First-principles data

## CuPt, (11-20) surface slab, parent-cubic {110} orientation, thickness of about 10 Å, with replacement of the outermost copper by nickel
GGA-PBE results
average nearest-neighbor distance: 2.583 angstrom
thickness d from the bottommost to the topmost atom: 8.037 angstrom
distance from a substituted site to the nearest host atom in the film: 2.511 angstrom

## orthorhombic AlGa2P3(010) surface (#44), thickness t = 11.7 Å
GGA-PBE results
average nearest-neighbor distance: 2.361 angstrom
slab thickness between the outermost nuclei: 10.11 angstrom
minimum nearest-neighbour distance: 2.342 angstrom

## CdZn2S3 (I-4m2), (100) surface, 3.9 Å film
GGA-PBE results
average nearest-neighbor distance: 2.306 angstrom
slab thickness between the outermost nuclei: 2.356 angstrom
minimum nearest-neighbour distance: 2.264 angstrom

## cubic Co(111) surface (#225), thickness t = 6.0 Å
GGA-PBEsol results
average nearest-neighbor distance: 2.433 angstrom
slab thickness between the outermost nuclei: 3.952 angstrom
minimum nearest-neighbour distance: 2.433 angstrom